First-principles data

A Ga atom (bonded to 4 O; 3.90 Å from the defect) at interstitial H (charge -1; as H on metal; nearest metals Ga at 1.6 Å, Zn at 2.0 Å, Ga at 2.8 Å, In at 3.0 Å and Ga at 3.3 Å) in InGaZnO<sub>4</sub> (amorphous) was studied in r²SCAN (remark: not checked against measurements; a learned potential made the glass; usually not the lowest form at this charge; includes a lasting rearrangement of the glass; without the cell's charged background, about 0.2 eV higher per unit of positive charge; with the core hole its sign may differ), where its initial-state gallium 1s core-electron binding energy minus its mean value in the film without defects equals 0.04 eV and its initial-state Ga 1s core-level shift (CLS) from the same atom's binding energy in the pristine structure equals 0.07 eV. Within r²SCAN, a Ga atom (bonded to 4 O; 2.84 Å from the defect) at interstitial H (charge -1; as H on metal; nearest metals Zn at 1.7 Å, Zn at 1.7 Å, Ga at 2.8 Å, Ga at 3.0 Å and Ga at 3.4 Å) in amorphous InGaZnO_x (In/Ga/Zn molar ratio 1/3/2) (remark: not checked against measurements; a learned potential made the glass; usually not the lowest form at this charge; without the cell's charged background, about 0.2 eV higher per unit of positive charge; with the core hole its sign may differ) is found to have an initial-state gallium 1s core-electron binding energy minus its mean value in the film without defects of -0.04 eV and an initial-state Ga 1s core-level shift (CLS) from the same atom's binding energy in the pristine structure of -0.10 eV. Within r²SCAN, a Ga atom (bonded to 4 O; to 5 O without the defect; 2.17 Å from the defect) at an O vacancy holding two H (charge +2; as one H on metal and a hydroxyl; the missing O was bonded to 4 Ga; nearest metals Ga at 1.8 Å, Ga at 2.0 Å, Ga at 2.2 Å, Ga at 2.2 Å and Ga at 3.3 Å) in amorphous indium-gallium oxide (1:2 In:Ga) (remark: not checked against measurements; a learned potential made the glass; without the cell's charged background, about 0.2 eV higher per unit of positive charge; with the core hole its sign may differ) is found to have an initial-state gallium 1s core-electron binding energy minus its mean value in the film without defects of 0.17 eV and an initial-state Ga 1s core-level shift (CLS) from the same atom's binding energy in the pristine structure of 0.46 eV. A Ga atom (bonded to 4 O; 3.97 Å from the defect) at an O vacancy holding one H (charge -1; as H on metal; the missing O was bonded to 1 Ga and 3 Zn; nearest metals Ga at 1.7 Å, Zn at 2.0 Å, Zn at 2.7 Å, Zn at 3.1 Å and Zn at 3.2 Å) in amorphous In-Ga-Zn oxide (In:Ga:Zn = 1:3:6) was studied in r²SCAN (remark: not checked against measurements; a learned potential made the glass; it may ionize in a larger cell; metals trap two of the electrons, and in HSE06 such forms are almost never as stable as charge +1; without the cell's charged background, about 0.2 eV higher per unit of positive charge; with the core hole its sign may differ), where its initial-state gallium 1s core-electron binding energy minus its mean value in the film without defects equals -0.38 eV and its initial-state Ga 1s core-level shift (CLS) from the same atom's binding energy in the pristine structure equals -0.12 eV. Within r²SCAN, a Ga atom (bonded to 5 O; 3.73 Å from the defect) at an O vacancy (charge 0; the missing O was bonded to 1 Ga and 3 Zn; nearest metals Ga at 1.6 Å, Zn at 1.8 Å, Zn at 2.5 Å, Zn at 2.7 Å and Ga at 3.6 Å) in amorphous gallium-zinc oxide (1:1 Ga:Zn) (remark: not checked against measurements; a learned potential made the glass; with the core hole its sign may differ) is found to have an initial-state gallium 1s core-electron binding energy minus its mean value in the film without defects of -0.07 eV and an initial-state Ga 1s core-level shift (CLS) from the same atom's binding energy in the pristine structure of -0.10 eV. Within r²SCAN, a Ga atom (bonded to 4 O; to 5 O without the defect; 3.84 Å from the defect) at an O vacancy (charge +2; the missing O was bonded to 3 Ga; nearest metals Ga at 2.2 Å, Ga at 2.3 Å, Ga at 2.7 Å, Ga at 3.3 Å and Ga at 3.8 Å) in Ga<sub>2</sub>O<sub>3</sub> (amorphous) (remark: not checked against measurements; a learned potential made the glass; without the cell's charged background, about 0.2 eV higher per unit of positive charge; with the core hole its sign may differ) is found to have an initial-state gallium 1s core-electron binding energy minus its mean value in the film without defects of 0.27 eV and an initial-state Ga 1s core-level shift (CLS) from the same atom's binding energy in the pristine structure of 0.43 eV. A Ga atom (with a share of the trapped electrons; neighbours O at 1.82, 1.85 and 1.89 Å; nearest metal In at 2.89 Å; 1.63 Å from the defect) at an O vacancy (charge 0; the missing O was bonded to 2 In and 1 Ga; nearest metals Ga at 1.6 Å, In at 1.7 Å, In at 2.2 Å, Zn at 3.8 Å and In at 3.9 Å) in amorphous In-Ga-Zn oxide (In:Ga:Zn = 2:1:1) was studied in r²SCAN (remark: not checked against measurements; a learned potential made the glass; with the core hole its sign may differ), where its initial-state gallium 1s core-electron binding energy minus its mean value in the film without defects equals 0.43 eV and its initial-state Ga 1s core-level shift (CLS) from the same atom's binding energy in the pristine structure equals 0.59 eV. A Ga atom (bonded to 4 O; 3.33 Å from the defect) at an O vacancy (charge 0; the missing O was bonded to 2 Ga and 1 Zn; nearest metals Zn at 1.6 Å, Ga at 1.6 Å, Ga at 1.6 Å, Ga at 3.1 Å and Ga at 3.3 Å) in amorphous InGaZnO_x (In/Ga/Zn molar ratio 1/2/1) was studied in r²SCAN (remark: not checked against measurements; a learned potential made the glass; with the core hole its sign may differ), where its initial-state gallium 1s core-electron binding energy minus its mean value in the film without defects equals 0.14 eV and its initial-state Ga 1s core-level shift (CLS) from the same atom's binding energy in the pristine structure equals -0.12 eV. A Ga atom (with a share of the trapped electrons; neighbours O at 1.86, 1.91, 2.05 and 2.08 Å; nearest metal Zn at 2.35 Å; 1.82 Å from the defect) at an O vacancy (charge 0; the missing O was bonded to 1 Ga and 2 Zn; nearest metals Zn at 1.3 Å, Ga at 1.8 Å, Zn at 2.8 Å, Ga at 3.0 Å and Zn at 3.1 Å) in amorphous gallium-zinc oxide (2:1 Ga:Zn) was studied in r²SCAN (remark: not checked against measurements; a learned potential made the glass; includes a lasting rearrangement of the glass; with the core hole its sign may differ), where its initial-state gallium 1s core-electron binding energy minus its mean value in the film without defects equals -0.78 eV and its initial-state Ga 1s core-level shift (CLS) from the same atom's binding energy in the pristine structure equals -0.12 eV. A Ga atom (neighbours O at 1.82, 1.82 and 1.88 Å; H at 1.64 Å; nearest metal Zn at 2.80 Å; 1.64 Å from the defect) at an O vacancy holding two H (charge 0; as two H on metals; the missing O was bonded to 2 Ga and 1 Zn; nearest metals Ga at 1.8 Å, Zn at 2.0 Å, Zn at 2.5 Å, Zn at 2.6 Å and Zn at 3.5 Å) in amorphous gallium-zinc oxide (1:2 Ga:Zn) was studied in r²SCAN (remark: not checked against measurements; a learned potential made the glass; includes a lasting rearrangement of the glass; with the core hole its sign may differ), where its initial-state gallium 1s core-electron binding energy minus its mean value in the film without defects equals 0.05 eV and its initial-state Ga 1s core-level shift (CLS) from the same atom's binding energy in the pristine structure equals 0.29 eV. A Ga atom (neighbours O at 1.82, 1.83, 1.85 and 1.96 Å; nearest metal Zn at 2.89 Å; 2.39 Å from the defect) at interstitial H (charge +1; as a hydroxyl; nearest metals Ga at 2.4 Å, Ga at 2.4 Å, In at 2.9 Å, In at 3.1 Å and Ga at 3.1 Å) in amorphous InGaZnO_x (In/Ga/Zn molar ratio 2/2/1) was studied in r²SCAN (remark: not checked against measurements; a learned potential made the glass; without the cell's charged background, about 0.2 eV higher per unit of positive charge; with the core hole its sign may differ), where its initial-state gallium 1s core-electron binding energy minus its mean value in the film without defects equals 0.09 eV and its initial-state Ga 1s core-level shift (CLS) from the same atom's binding energy in the pristine structure equals 0.53 eV. Within r²SCAN, a Ga atom (bonded to 5 O; 3.47 Å from the defect) at an O vacancy (charge 0; the missing O was bonded to 1 In and 2 Ga; nearest metals Ga at 1.6 Å, Ga at 1.7 Å, In at 2.0 Å, Ga at 3.0 Å and Ga at 3.3 Å) in amorphous InGaZnO_x (In/Ga/Zn molar ratio 1/4/1) (remark: not checked against measurements; a learned potential made the glass; with the core hole its sign may differ) is found to have an initial-state gallium 1s core-electron binding energy minus its mean value in the film without defects of -0.27 eV and an initial-state Ga 1s core-level shift (CLS) from the same atom's binding energy in the pristine structure of -0.03 eV.